Simulation summary

- SnTe2, sheet: r²SCAN electron affinity 5.37 eV
- Tl2ClI, sheet, +6% biaxial strain in its plane: DFT-LDA (remark: doubtful) electron affinity 3.30 eV
- HfTiS2Se2, sheet, +1.5% uniaxial strain along a shortest lattice vector: GGA-PBE (remark: doubtful) electron affinity 5.51 eV
- Hf2ZrS2Se4, sheet, -2% biaxial strain in its plane: HSE06@PBE electron affinity 4.75 eV
- W2MoS4Se2, sheet: GGA-PBE (remark: doubtful) electron affinity 4.04 eV
- PbS, sheet: HSE06@PBE electron affinity 2.50 eV
- VSe2, sheet, on the lattice of MoSe2: GGA-PBE electron affinity 5.31 eV
- ordered In0.5Ga0.5S, sheet, on the lattice of InGaSe2: PBE+D3(BJ) (remark: doubtful) electron affinity 4.91 eV
- CoC2N2S2, sheet: HSE03 electron affinity 4.18 eV
- AgPb4O4Cl, sheet, +0.5% biaxial strain in its plane: GGA-PBE electron affinity 2.78 eV
- As4S3Se3, sheet, on the lattice of Sb4S3Se3: PBE+D3 (remark: doubtful) electron affinity 5.22 eV
- ordered Sn0.5Ge0.5Te, sheet: DFT-LDA (remark: doubtful) electron affinity 3.46 eV
- TiHf2S4Se2, sheet: PW91 electron affinity 5.44 eV
- WS2, sheet: DFT-LDA electron affinity 3.80 eV
- ordered HfS1.5Se0.5, sheet: HSE06@PBE electron affinity 4.76 eV
- InCl3, sheet: r²SCANh electron affinity 3.94 eV
- GeSb2Te4, sheet, +1.5% biaxial strain in its plane: HSE06@PBE (remark: doubtful) electron affinity 4.75 eV
- BiOBr, sheet: r²SCAN electron affinity 4.60 eV
- Cd2AsI, sheet, on the lattice of Cd2AsBr: HSE (remark: doubtful) electron affinity 3.71 eV
- MoSSe, sheet: GGA-PBEsol (remark: doubtful) electron affinity 4.28 eV
- AgBiPCl, sheet, +2% biaxial strain in its plane: r²SCAN (remark: doubtful) electron affinity 3.35 eV
- HfSe2, sheet: HSE electron affinity 4.78 eV
- WSeTe, sheet, +1% biaxial strain in its plane: MS2 (remark: doubtful) electron affinity 3.40 eV
- SnO, sheet: r²SCAN electron affinity 2.37 eV